Mg3Zn2O5 in I4/mmm, +3.6% shear strain between [001] and [100] by r²SCAN → nearest-neighbor distance averaged over all atoms 2.099 Å, smallest first-neighbour distance of oxygen 2.081 Å, longest O bond length in the first coordination shell 2.156 Å
RbAgAu₂Se₂ in C2/m, No. 12, with the lattice vectors of CsAgAu₂Se₂ by r²SCAN → nearest-neighbor distance averaged over all atoms 2.670 Å, average Rb-site bond length (18 nearest neighbors) 4.102 Å
TiZrCu2 in P4mm, on the lattice of HfZrCu2 by r²SCAN → nearest-neighbor distance averaged over all atoms 2.709 Å, average Ti-site bond length (5 nearest neighbors) 2.711 Å
Al₅N₂P₃ in R3m, No. 160, with the lattice vectors of Al₅N₂As₃ by r²SCAN → nearest-neighbor distance averaged over all atoms 2.132 Å, average P-site bond length (4 nearest neighbors) 2.342 Å
Zr₃Te in Pm3̄n, No. 223, with the lattice vectors of Ti₃Te by r²SCAN → nearest-neighbor distance averaged over all atoms 2.670 Å, average Zr-site bond length (14 nearest neighbors) 3.014 Å
AgNiZn₂ in P4/mmm, No. 123, with the lattice vectors of RhNiZn₂ by r²SCAN → nearest-neighbor distance averaged over all atoms 2.534 Å, average Ag-site bond length (8 nearest neighbors) 2.534 Å
tungsten dinitride in Fd3̄m, No. 227, (001)-plane biaxial strain: +3.6%, cell clamped out of plane by r²SCAN → nearest-neighbor distance averaged over all atoms 1.891 Å, smallest first-neighbour distance of tungsten 1.891 Å, longest W bond length in the first coordination shell 1.891 Å
YScCO in P6₃mc, No. 186, with the lattice vectors of YAlCO by r²SCAN → nearest-neighbor distance averaged over all atoms 2.057 Å, Sc-site bond distance averaged over the first neighbor shell 1.947 Å
Zr7Au in P4/mmm, on the lattice of Nb7Au by r²SCAN → nearest-neighbor distance averaged over all atoms 2.839 Å, Zr-site bond distance averaged over the first neighbor shell 2.991 Å
LaCoH₆ in R3̄m, No. 166, (0001)-plane biaxial strain: -1.5%, cell clamped out of plane by r²SCAN → nearest-neighbor distance averaged over all atoms 1.633 Å, smallest first-neighbour distance of hydrogen 1.512 Å, longest H bond length in the first coordination shell 1.512 Å
trigonal silver dicyanamide (AgC₂N₃), +6.75% [0001]/[112̄0] shear strain by r²SCAN → nearest-neighbor distance averaged over all atoms 1.334 Å, smallest first-neighbour distance of silver 2.047 Å, longest Ag bond length in the first coordination shell 2.060 Å
Mo₃TiC₂Sn₂ in P3m1, No. 156, with the lattice vectors of Nb₃TiC₂Sn₂ by r²SCAN → nearest-neighbor distance averaged over all atoms 2.359 Å, average Mo-site bond length (3 nearest neighbors) 2.157 Å
Mg₃Y₆Cu₂Ni in Cmmm, No. 65, (010)-plane biaxial strain: +1%, cell clamped out of plane by r²SCAN → nearest-neighbor distance averaged over all atoms 3.060 Å, smallest first-neighbour distance of nickel 2.928 Å, longest Ni bond length in the first coordination shell 2.973 Å
ordered Na₀.₅Li₀.₅BeSb in P3̄m1, No. 164, with the lattice vectors of NaLiBe₂As₂ by GGA-PBEsol → nearest-neighbor distance averaged over all atoms 2.496 Å, average Sb-site bond length (3 nearest neighbors) 2.368 Å
InSH in P6̄m2, No. 187, with the lattice vectors of ScSH by r²SCAN → nearest-neighbor distance averaged over all atoms 2.240 Å, average In-site bond length (3 nearest neighbors) 2.020 Å
r-BN in R3m, +2% uniaxial strain along [11-20], other dimensions held by r²SCAN+rVV10 → nearest-neighbor distance averaged over all atoms 1.450 Å, smallest first-neighbour distance of nitrogen 1.450 Å, longest N bond length in the first coordination shell 1.464 Å
InVO4 in Cmcm, +1.5% biaxial strain in the (100) plane, other dimensions held by r²SCAN → nearest-neighbor distance averaged over all atoms 1.780 Å, smallest first-neighbour distance of oxygen 1.661 Å, longest O bond length in the first coordination shell 1.779 Å
ordered Ga₀.₅Al₀.₅P in R3m, No. 160, (0001)-plane biaxial strain: +1.5%, cell clamped out of plane by r²SCAN → nearest-neighbor distance averaged over all atoms 2.378 Å, smallest first-neighbour distance of gallium 2.379 Å, longest Ga bond length in the first coordination shell 2.395 Å
NaFeO₆Br in P312, No. 149, with the lattice vectors of NaFeO₆I by HSE → nearest-neighbor distance averaged over all atoms 1.884 Å, average Br-site bond length (6 nearest neighbors) 1.793 Å
ordered In₀.₅Al₀.₅P₀.₅As₀.₅ in Pmc2₁, No. 26, with the lattice vectors of InAlPSb by r²SCAN → nearest-neighbor distance averaged over all atoms 2.551 Å, average As-site bond length (4 nearest neighbors) 2.628 Å
Co3NiSi8 in Pm-3m, +4.5% biaxial strain in the (110) plane, other dimensions held by r²SCAN → nearest-neighbor distance averaged over all atoms 2.358 Å, smallest first-neighbour distance of cobalt 2.354 Å, longest Co bond length in the first coordination shell 2.380 Å
CoNiTe₂O₂ in P4mm, No. 99, (001)-plane biaxial strain: +2.4%, cell clamped out of plane by GGA-PBEsol → nearest-neighbor distance averaged over all atoms 2.128 Å, smallest first-neighbour distance of nickel 1.946 Å, longest Ni bond length in the first coordination shell 1.946 Å
Mn₃Mo in Immm, No. 71, (001)-plane biaxial strain: -2.4%, cell clamped out of plane by GGA-PBEsol → nearest-neighbor distance averaged over all atoms 2.447 Å, smallest first-neighbour distance of molybdenum 2.447 Å, longest Mo bond length in the first coordination shell 2.982 Å
InSnSb in P3m1, No. 156, with the lattice vectors of AuSnSb by GGA-PBEsol → nearest-neighbor distance averaged over all atoms 2.893 Å, average In-site bond length (6 nearest neighbors) 2.902 Å
BeAg₂GeS₄ in I4̄2m, No. 121, with the lattice vectors of BeAg₂SnS₄ by HSE → nearest-neighbor distance averaged over all atoms 2.312 Å, average Ge-site bond length (4 nearest neighbors) 2.272 Å
Hg₂ZnSeTe₂ in Imm2, No. 44, uniaxial strain ∥ [100]: -3.6%, transverse dimensions constant by r²SCAN → nearest-neighbor distance averaged over all atoms 2.640 Å, smallest first-neighbour distance of selenium 2.484 Å, longest Se bond length in the first coordination shell 2.674 Å
K2Na2OSe in P4mm, +1.6% biaxial strain in the (100) plane, other dimensions held by r²SCAN → nearest-neighbor distance averaged over all atoms 2.732 Å, smallest first-neighbour distance of sodium 2.496 Å, longest Na bond length in the first coordination shell 2.530 Å
Pb₂BiNbO₆ in R3, No. 146, with the lattice vectors of Sn₂BiNbO₆ by r²SCAN+rVV10 → nearest-neighbor distance averaged over all atoms 2.075 Å, average Pb-site bond length (3 nearest neighbors) 2.246 Å
ScAlN2 in P3m1, -2.25% uniaxial strain along [11-20], other dimensions held by r²SCAN → nearest-neighbor distance averaged over all atoms 1.925 Å, smallest first-neighbour distance of scandium 2.011 Å, longest Sc bond length in the first coordination shell 2.148 Å
Ca₂BiSb₂ in Immm, No. 71, (100)-plane biaxial strain: +2.4%, cell clamped out of plane by r²SCAN → nearest-neighbor distance averaged over all atoms 3.266 Å, smallest first-neighbour distance of antimony 3.172 Å, longest Sb bond length in the first coordination shell 3.515 Å
Ga₅Sb₃Te₃ in Pmm2, No. 25, with the lattice vectors of Al₅Sb₃Te₃ by HSE → nearest-neighbor distance averaged over all atoms 2.630 Å, average Ga-site bond length (4 nearest neighbors) 2.658 Å
ordered Mg₀.₅Zn₀.₅Se₀.₂₅Te₀.₇₅ in Cm, No. 8, with the lattice vectors of Mg₂Zn₂STe₃ by r²SCAN → nearest-neighbor distance averaged over all atoms 2.572 Å, average Se-site bond length (4 nearest neighbors) 2.536 Å